bare W(110), surface W atom (bonded to H and 10 W, and to C of the adsorbate; 0.1 Å above the adsorbate-free surface's top heavy atom; one of 2 alike) beside reacted SiH3(NiPr2) (split into C6H16NSi (on W) and H (on W)), coverage 0.88 per nm² by PBEsol ΔSCF on r2SCAN+rVV10 geometries (remark: its lab check passed, but had no case like this; other products may be lower) → core-level W 4f7/2 binding energy (from the Fermi level, calibrated to one measured line) 31.23 eV, core-level W 4f7/2 binding-energy shift (relative to the substrate's own line) -0.16 eV